Calculated properties

monoclinic Ti2V2S7Se (Pm); r²SCAN+rVV10; magnetization M 0.15 Bohr magnetons per atom
Cr4GaSe8 (F-43m); DFT-r2SCAN; magnetization M 0.69 Bohr magnetons per atom
tetragonal CsMnBi (P4/nmm); DFT (LDA); magnetization M 0.00 Bohr magnetons per atom
monoclinic Co2AgCu2 (C2/m), [001] axis strained uniaxially by -1%; DFT-PBEsol; magnetization M 0.65 Bohr magnetons per atom
cubic Sr2MgOsO6 (Fm-3m); DFT-PBEsol; magnetization M 0.17 Bohr magnetons per atom
Rb2Ni2Nb4O13 (C2/m); PBE+U; magnetization M 0.19 Bohr magnetons per atom
orthorhombic MnGe3S2Se2 (Imm2); DFT-PBEsol; magnetization M 0.62 Bohr magnetons per atom
SnReTe4 (P-6m2), at 3 GPa; optB86b-vdW; magnetization M 0.02 Bohr magnetons per atom
GdPt3Ge (P4/nmm); PBE+U; magnetization M 1.42 Bohr magnetons per atom
trigonal CuCrS2 (P-3m1); DFT-HSE06; magnetization M 0.75 Bohr magnetons per atom
orthorhombic PtNi2 (Cmcm); WC; magnetization M 0.53 Bohr magnetons per atom
Sr2LaRuO6 (R-3), +3% biaxial strain in the (11-20) plane; PBE0@PBE; magnetization M 0.30 Bohr magnetons per atom
trigonal Fe2Co3Ni (P3m1), (11-20) in-plane biaxial strain of +3%, no out-of-plane cell relaxation; DFT (LDA); magnetization M 1.81 Bohr magnetons per atom
hexagonal Ca3TiCAs2 (P-6m2); DFT-r2SCAN (remark: not the ground state); magnetization M 0.18 Bohr magnetons per atom
cubic Mn (Im-3m); DFT-PBE (remark: not the ground state); magnetization M 0.80 Bohr magnetons per atom
Cr2TeO6 (P42/mnm), +1.5% biaxial strain in the (001) plane, other dimensions held; DFT-PBE (remark: not the ground state); magnetization M 0.67 Bohr magnetons per atom